DFT results

Calculations on tetragonal In8La2Rh [P4/mmm, tetragonal] with DFT (r2SCAN) yield an electronic density of states at the Fermi level N(E_F) of 0.39 per eV per atom.

With DFT (r2SCAN), we obtain for Sr2SnO4 [Pbam] a formation energy from the elements of -2.61 eV/atom.

With hybrid DFT (HSE06), we obtain for trigonal CrNdO6Te [P-31c, trigonal] (remark: 4f moments left out) a magnitude of the largest Cr magnetic moment within atomic spheres of 2.45 μ_B.

Calculations on HfZrTa4 [F-43m] with DFT (r2SCAN) yield a 5d-projected electron count per Hf site in the occupied bands of 2.8, an occupied Hf 5d band center relative to the Fermi level of -1.13 eV, a 4d-projected electron count per Zr site in the occupied bands of 2.9, an occupied Zr 4d band center relative to the Fermi level of -1.09 eV, a 5d-projected electron count per Ta site in the occupied bands of 4.1 and an occupied Ta 5d band center relative to the Fermi level of -1.43 eV.

Calculations on monoclinic AgS5Y6 [C2/m, monoclinic] with DFT (r2SCAN) yield an interband imaginary permittivity ε″ at 3 eV of 2.9 and an interband imaginary permittivity ε″ at 5 eV of 3.6.

Calculations on orthorhombic AlCaRh [Pbcm, orthorhombic] with DFT (r2SCAN) yield an electric field gradient (EFG) V_zz at calcium nuclei of -3.20 ×10²¹ V/m², an asymmetry parameter η of the Ca EFG tensor of 0.58, a Ca quadrupolar coupling magnitude of 3.16 MHz, a highest pure quadrupole resonance frequency of calcium of 0.653 MHz, an electric field gradient (EFG) V_zz at rhodium nuclei of 5.81 ×10²¹ V/m² and an asymmetry parameter η of the Rh EFG tensor of 0.81.

Calculations on monoclinic NiPdTaTe3 [P21/m, monoclinic] with r2SCAN+rVV10 yield an electronic density of states at the Fermi level N(E_F) of 0.37 per eV per atom.

Calculations on tetragonal PtSc2Si2 [P4/mbm, tetragonal] with DFT (r2SCAN) yield a reflectance at 450 nm of 47 %, a reflectance at 550 nm of 45 %, a reflectance at 633 nm of 46 % and a reflectance at 650 nm of 47 %.

With DFT (r2SCAN), we obtain for Cu2IrGa [P4/mmm] a ħω_p (intraband, unscreened) of 5.52 eV, a lowest of the three principal unscreened plasma energies of 3.50 eV, an energy of the lowest plasmon mode of 17.79 eV, a localised surface plasmon Q factor (−ε_1/ε_2) for 633 nm light of 0.41, an α_s (opaque sample) of 39 % and a visible transmittance T_vis at a film thickness of 10 nm of 29 %.

With DFT (r2SCAN), we obtain for tetragonal Au4CuTa [P4/mmm, tetragonal] a 5d-projected electron count per Ta site in the occupied bands of 4.1, an occupied Ta 5d band center relative to the Fermi level of -2.69 eV, a 3d-projected electron count per Cu site in the occupied bands of 9.8, an occupied Cu 3d band center relative to the Fermi level of -2.49 eV, a 5d-projected electron count per Au site in the occupied bands of 9.7 and an occupied Au 5d band center relative to the Fermi level of -4.85 eV.

With DFT (r2SCAN), we obtain for Y4Au3Ga [Pmm2] an average Bader charge of Y of 1.71 e, an average Bader charge of Au of -1.81 e and an average Bader charge of Ga of -1.38 e.

With DFT (r2SCAN), we obtain for orthorhombic Hf3N4 [Pnma, orthorhombic] a cohesive energy E_c including the spin-orbit interaction of 7.19 eV/atom.